{"formula": "AmO₈RbW₂", "sg": "C2/c", "xc": "DFT-r2SCAN", "volume [Å³/atom]": 13.9}
{"formula": "RhCuAuIn", "sg": "Pmmm", "xc": "DFT-r2SCAN", "volume [Å³/atom]": 15.6}
{"formula": "KLaS₄", "sg": "P4/nbm", "xc": "r2SCAN+rVV10", "volume [Å³/atom]": 24.8}
{"formula": "O₈P₂PuRb₂", "sg": "P3̄", "xc": "r2SCAN+U", "volume [Å³/atom]": 18.4}
{"formula": "Al₃IrNb₂", "sg": "P6₃/mmc", "xc": "DFT-r2SCAN", "volume [Å³/atom]": 15.4}
{"formula": "BiGa₂O₈Sb", "sg": "Cmmm", "xc": "DFT-r2SCAN", "volume [Å³/atom]": 11.2}
{"formula": "Sc2PtZn16", "sg": "R3m", "xc": "DFT-r2SCAN", "volume [Å³/atom]": 14.9}
{"formula": "Br₈Hg₂Tc", "sg": "C2/m", "xc": "r2SCAN+rVV10", "volume [Å³/atom]": 30.3}